{"formula": "BaSrBiF2", "sg": "I4mm", "xc": "r2SCAN+rVV10", "colour CIELAB (L*)": 69, "colour CIELAB (a*)": 13, "colour CIELAB (b*)": 57, "colour CIELAB (C*)": 59}
{"formula": "Fe2IrZn", "sg": "P4/mmm", "xc": "r²SCAN", "colour CIELAB (L*)": 83, "colour CIELAB (a*)": 1, "colour CIELAB (b*)": 5, "colour CIELAB (C*)": 5}
{"formula": "Co₂Pd", "sg": "P3̄m1, No. 164", "xc": "r²SCAN", "colour CIELAB (L*)": 87, "colour CIELAB (a*)": 2, "colour CIELAB (b*)": 3, "colour CIELAB (C*)": 3}
{"formula": "La2Pt4AuSi3", "sg": "P-4m2", "xc": "r²SCAN", "colour CIELAB (L*)": 73, "colour CIELAB (a*)": 4, "colour CIELAB (b*)": -2, "colour CIELAB (C*)": 5}
{"formula": "BaPt₂Si₂", "sg": "C2/c, No. 15", "xc": "r²SCAN", "colour CIELAB (L*)": 73, "colour CIELAB (a*)": 2, "colour CIELAB (b*)": 4, "colour CIELAB (C*)": 4}
{"formula": "AgInGa₂", "sg": "P2₁/m, No. 11", "xc": "r²SCAN", "colour CIELAB (L*)": 90, "colour CIELAB (a*)": -1, "colour CIELAB (b*)": -1, "colour CIELAB (C*)": 1}
{"formula": "Pd9PtZn2", "sg": "P4/mmm", "xc": "r²SCAN", "colour CIELAB (L*)": 86, "colour CIELAB (a*)": 2, "colour CIELAB (b*)": 5, "colour CIELAB (C*)": 6}
{"formula": "Ca2IrCu", "sg": "P4/mmm", "xc": "r²SCAN", "colour CIELAB (L*)": 85, "colour CIELAB (a*)": 1, "colour CIELAB (b*)": 7, "colour CIELAB (C*)": 7}
{"formula": "Sc6FeAs2", "sg": "P-62m", "xc": "r²SCAN", "colour CIELAB (L*)": 72, "colour CIELAB (a*)": 0.00, "colour CIELAB (b*)": 9, "colour CIELAB (C*)": 9}
{"formula": "Nb3W2Mo2", "sg": "R-3m", "xc": "r²SCAN", "colour CIELAB (L*)": 81, "colour CIELAB (a*)": 2, "colour CIELAB (b*)": 0.00, "colour CIELAB (C*)": 2}
{"formula": "Ba2Au4Ge3Bi", "sg": "P-4m2", "xc": "r²SCAN", "colour CIELAB (L*)": 74, "colour CIELAB (a*)": -2, "colour CIELAB (b*)": -2, "colour CIELAB (C*)": 3}
{"formula": "Pd₄In₃Al", "sg": "P4/mmm, No. 123", "xc": "r²SCAN", "colour CIELAB (L*)": 73, "colour CIELAB (a*)": 4, "colour CIELAB (b*)": 4, "colour CIELAB (C*)": 6}